orthorhombic Rb2AgVS4 (rubidium silver vanadium sulfide) (space group Fddd); r²SCAN+rVV10; calculated band gap 1.57 eV